Calculated properties

compound & case & functional & remark & ¹¹⁵In nuclear quadrupole coupling constant (C_Q) [MHz] \\
\hline
amorphous InGaZnO4 & In atom (bonded to 5 O at 2.04 to 2.19 Å), defect-free, quenched sample 1 & r2SCAN with semicore states & such values missed their lab check, which had only other elements; a learned potential made the glass & 357 \\